Compound	Symmetry	Functional	Remark	Result
ordered In0.8Ga0.2As	I-4, #82	DFT-PBEsol	-	enthalpy of formation -0.2 eV/atom
Al2PtV	P4/mmm, #123	PET-MAD-S 1.6 (machine-learned potential)	without LO-TO splitting	maximum zone-center phonon frequency (no LO-TO splitting) 375 1/cm